Calculated properties

Formula, Symmetry, System, Method, Remark, Result
Sc2Pd4ZnIn intermetallic, R-3m, "(10-10) surface, 3.9 Å film", HSE06, -, work function 3.65 eV
indium bismuth selenide In3BiSe, P21/m, "(001) surface, 9.6 Å film", HSE06, doubtful, work function 3.94 eV
cesium indium bromide Cs2InBr5, I4mm, -, PET-OMat-S+D3(BJ) (machine-learned potential), -, volume 41.4 Å³/atom
Ba6PdAg5 intermetallic, C2/m, "neutral palladium self-interstitial (Pd_i), 36-atom cell", vdW-DF2, -, density of states within about 0.4 eV of the Fermi level 0.746 states/eV per atom
nickel bismuth telluride Ni3Bi2Te2, -, "(001) thin film, about 12 Å thick (on the ordered crystal's own axes)", HSE06, -, computed band gap 0.00 eV
Y5AuCu4 intermetallic, P4/mmm, "(101) surface, 10.2 Å film", PBEsol, -, work function 3.54 eV
Ti5MoMn6, -, "(001) film, about 12 Å thick ({110} on the underlying cubic axes)", r2SCAN, doubtful, net magnetic moment 0.53 μB/atom
TaO2F, Imma, "neutral vacant fluorine site (Va_F), 32-atom cell", HSE06, doubtful, net spin moment of the cell 0.000 μB; largest spin moment on one atom 0.000 μB
TaIr5 intermetallic, Cmmm, "neutral vacant iridium site (Va_Ir) (site 2 of 3), 36-atom cell, Ta-rich", LDA, doubtful: it includes the strain energy of another functional's geometry, formation energy 2.59 eV
CoI3, R-3, "sheet, 3 layers", LDA, -, ionization energy 5.53 eV
strontium silver chromium selenide SrAgCrSe3, P21/m, "neutral selenium antisite on the silver site (Se_Ag), 24-atom cell", r2SCAN+rVV10, "doubtful: the moment doesn't fit the electron count, so bands are partly filled on this k-mesh", net spin moment of the cell 12.33 μB; largest spin moment on one atom 3.160 μB
Hf5ZrRu6, Cmmm, "neutral Hf vacancy (site 1 of 3), 36-atom cell", r2SCAN, -, density of states within about 0.4 eV of the Fermi level 0.269 states/eV per atom
MgCd2SSe2, Imm2, -, HSE06, -, lattice constant a 4.232 Å; lattice constant b 12.73 Å; lattice constant c 5.969 Å
scandium aluminum silicide ScAl2Si2, P-3m1, "scandium-site manganese (Mn_Sc), 16.7% Mn", LDA, -, spin polarisation near the Fermi level -5.30 %; net spin moment of the cell 3.954 μB; largest spin moment on one atom 3.460 μB
Ni2Pd4AgBi, P4/mmm, -, HSE06, -, formation energy -0.27 eV/atom
barium tantalum oxide BaTa2O6, C2/m, -, r2SCAN+D3(BJ)-ATM, -, mean electron effective mass 1.10 m_e